Simulation summary

[PET-MAD-S 1.6 (machine-learned potential)] PdAl2 [Fm-3m, no. 225] (remark: without LO-TO splitting): highest zone-center phonon frequency = 273 cm⁻¹
[rVV10] PbS2 [R-3m, no. 166] (remark: without LO-TO splitting): highest zone-center phonon frequency = 228 cm⁻¹